First-principles data

Lu₂AlInO₆ [No. 14]
functional: r2SCAN+rVV10
m_e*: 0.39 m_0

Pb₂SnSSe₂ [No. 44]
functional: HSE06
calculated band gap: 0.37 eV